DFT results

Calculations on rhombohedral BaHTe (No. 160) with r²SCAN+rVV10 yield an energy of formation of -1.38 eV/atom.
Calculations on TiTaNiAu (P4mm) with r2SCAN yield an energy of formation of -0.34 eV/atom.
Calculations on monoclinic Na$_{2}$BiCrSe$_{4}$ (No. 10) with r2SCAN yield an energy of formation of -0.92 eV/atom.
With r2SCAN, we obtain for tetragonal Nb$_{2}$Sn (No. 139) an energy of formation of -0.19 eV/atom.